r2SCAN+rVV10 run on slab model of the monoclinic ZrO2 (-111) surface (P21/c, free-standing, 6 cation layers), with 2 H2O taken up on each face, doped with 2 N for O and 1 O vacancy per 44 Å² cell, dopants in the second cation layer (remark: not checked against measurements) finished: mean N–cation coordination number = 4, ⟨d_bond⟩ of N = 2.140 Å, mean Bader charge q_B of nitrogen = -1.69 e, shortest distance from O vacancy to N = 2.26 Å, distance between the two closest N atoms = 3.71 Å, change in bond vectors far from the dopant atoms (mean) = 0.01 Å